Simulation summary

According to r2SCAN meta-GGA, half-Heusler ZrRuTe has a 5p-projected electron count per Te site in the occupied bands of 4.1 and an occupied Te 5p band center relative to the valence band maximum of -4.46 eV.
At the r2SCAN+rVV10 level, orthorhombic C18H16N2O2 (Pnc2, orthorhombic) shows a 2p-projected electron count per C site in the occupied bands of 2.8, an occupied C 2p band center relative to the valence band maximum of -4.49 eV, a 1s-projected electron count per H site in the occupied bands of 0.7, an occupied H 1s band center relative to the valence band maximum of -4.99 eV, a 2p-projected electron count per O site in the occupied bands of 4.6 and an occupied O 2p band center relative to the valence band maximum of -2.95 eV.